Simulation summary

At the PBEsol at r2SCAN's lattice level, As on C's site next to N on C's site in C [Fd-3m] (charge +1, Cs symmetry) shows a mean distance from N to 2 C neighbours (for the defect's N) of 1.439 Å.